Calculated properties

crystal  case  functional  remark  result
OH-terminated a-WO₃ (4.1 OH/nm²) as a model for tungsten native oxide  reaction C2H5O* → C2H4O + H* at a full inhibitor layer of ethanol (bound by EtOH + OH* → C2H5O* + H2O; 3.4 per nm²), 1.46 nm² cell  transition-state theory on r2SCAN+rVV10  this method missed its lab check on layers' densities and losses; may be too low, as electrons probably enter the slab's coarsely sampled conduction band; one patch of a glass that a learned potential made; the loss may only thin the layer; with estimated vibrations  log10 of the net rate per site in s⁻¹, ignoring competing reactions (150 °C) -18.4; log10 of the net rate per site in s⁻¹, ignoring competing reactions (250 °C) -11.6; log10 of the net rate per site in s⁻¹, ignoring competing reactions (350 °C) -7.1; log10 of the net rate per site in s⁻¹, ignoring competing reactions (450 °C) -3.9
bare copper(111)  reaction Hf(OtBu)4 → C16H35HfO4* + H* (by C-H scission; Hf(OtBu)4 = tetrakis(tert-butoxo)hafnium) at a full inhibitor layer of butylphosphonic acid (bound by BuPO3H2 → PC4H10O3* + ½ H2; 5.4 per nm²), 1.48 nm² cell, gas at 10 Pa  transition-state theory on r2SCAN+rVV10  not checked against measurements; a surface atom is drawn up, over an unknown barrier; from a constrained structure, not a true saddle; the final products' energy is unknown; with estimated vibrations  log10 of the net rate per site in s⁻¹, ignoring competing reactions (150 °C) -39.8; log10 of the net rate per site in s⁻¹, ignoring competing reactions (250 °C) -33.3; log10 of the net rate per site in s⁻¹, ignoring competing reactions (350 °C) -28.8
bare tungsten(110)  reaction HfCl4 → HfCl3* + Cl* at a full inhibitor layer of ethanol (bound by EtOH → C2H5O* + ½ H2; 6.7 per nm²), less one molecule per cell,, 1.48 nm² cell, gas at 10 Pa  transition-state theory on rev-vdW-DF2//r2SCAN+rVV10  not checked against measurements; from a constrained structure, not a true saddle; the inhibitors move aside, over an unknown barrier; the reference layer relaxed to a lower form; the top may be a constrained point on the way into the layer; with estimated vibrations  log10 of the net rate per site in s⁻¹, ignoring competing reactions (150 °C) -5.5; log10 of the net rate per site in s⁻¹, ignoring competing reactions (250 °C) -4.6; log10 of the net rate per site in s⁻¹, ignoring competing reactions (350 °C) -4.8
amorphous HfO2 with 6.7 OH per nm²  reaction O-H* + Ru(tmm)(CO)3 → O-Ru(CO)3(tmm·H)* (Ru(tmm)(CO)3 = tricarbonyl(trimethylenemethane)ruthenium) at a full inhibitor layer of butylphosphonic acid (bound by BuPO3H2 + OH* → PC4H10O3* + H2O; 3.3 per nm²), 1.19 nm² cell, gas at 10 Pa  transition-state theory on r2SCAN+rVV10  not checked against measurements; a higher saddle may lie on the way; from a constrained structure, not a true saddle; one patch of a glass that a learned potential made; the product can fall back, so it assumes a further step that takes 1 s; with estimated vibrations  log10 of the net rate per site in s⁻¹, ignoring competing reactions (150 °C) -26.6; log10 of the net rate per site in s⁻¹, ignoring competing reactions (250 °C) -21.9; log10 of the net rate per site in s⁻¹, ignoring competing reactions (350 °C) -19.6